compound & space group & method & volume per atom [A^3/atom] \\
\hline
Cs2AgTaSe4 & C2, no. 5 & r²SCAN & 36 \\
Li7N2Br & R3m & r2SCAN+rVV10 & 12 \\